HSE06 gives Cu₂BiSbS₂F₄ (Amm2) (remark: doubtful: it includes the strain energy of another functional's geometry) a formation energy per atom of -1.3 eV atom⁻¹.